Computed values

[r²SCAN-D4//ωB97X-D3(BJ)] gaseous CuO, name: copper monoxide: adiabatic EA = 1.75 eV
[ωB97M-V//ωB97X-D3(BJ)] gaseous La(OiPr)2, name: diisopropoxolanthanum (remark: not checked against measurements): adiabatic EA = 0.67 eV